Formula & System & Functional & Remark & Slope of migration energy vs. tensile biaxial strain in the (001) plane [meV/%] & Smallest signed change in migration barrier per unit tensile strain over all orientations, uniaxial stress along [100] [meV/%] & Upper limit over orientations of the slope of hopping barrier versus tensile strain, uniaxial loading along [100] [meV/%] \\
\hline
4H-CSi & Cr diffusing interstitially, path: the lowest for long-range travel within one plane, charge +1 & DFT-r2SCAN & a change of spin could lower the barrier; the supercell may bias an open shell's anisotropy; not checked against measurements & 5 & -40 & 34 \\